bixbyite Y₂O₃, silicon incorporated on the yttrium sublattice, charge +2, spin 1/2, on the Y site with 6 O at a mean 2.28 Å, about C1 symmetry | DD-PBE0 on HSE06 geometries | total oxygen spin population 1.03 electrons | total silicon spin population 0.00 electrons | total yttrium spin population -0.03 electrons
monoclinic ZrO2 (P21/c), Se on O's site, charge -1, spin 1/2, on the O site with 3 Zr at a mean 2.09 Å, about C1 symmetry | r²SCAN on HSE06 geometries | total oxygen spin population 0.28 electrons | total selenium spin population 0.01 electrons | total zirconium spin population 0.72 electrons
alpha-quartz SiO2 (P3221), Zr on Si's site next to interstitial O, charge +1, spin 1/2, about C1 symmetry | DD-PBE0 on HSE06 geometries | total oxygen spin population 1.00 electrons | total silicon spin population 0.00 electrons | total zirconium spin population -0.01 electrons